DFT results

1. a Ga dangling bond (backed by three N) with added Cl near the interface of Al2SiO5 on GaN(0001), 0.8 Å into the GaN from interface 1, the Ga face, (0001), of GaN against Al2SiO5: HSE (remark: one site in one model; this method missed its lab check) Fermi-contact term A_iso for O-17, atom of highest spin density, q = +1 -80.0 MHz
2. Sn_In with added H near the a-HfO2/a-In2O3 interface, at a depth of 3.0 Å in amorphous In2O3 from interface 1: HSE (remark: one site in one model; this method missed its lab check) Fermi-contact term A_iso for O-17, atom of highest spin density, q = +3 -51.8 MHz
3. an In vacancy with added H near the interface of amorphous HfO2 on amorphous In3GaZn2O8, 3.2 Å into the amorphous In3GaZn2O8 from interface 1: HSE (remark: one site in one model; this method missed its lab check) Fermi-contact term A_iso for O-17, atom of highest spin density, q = +2 -40.6 MHz
4. near-interfacial O_i defect in an a-Al2O3/a-InGaZn4O7 stack, 7.0 Å into the amorphous InGaZn4O7 from interface 2, bonded to 1 In + 3 Zn at charge +2, bonded to 1 Ga + 2 In + 1 Zn at charge -2: HSE (remark: one site in one model; the defect moves or rebonds away from this site; this method missed its lab check) Fermi-contact term A_iso for O-17, atom of highest spin density, q = +1 -43.3 MHz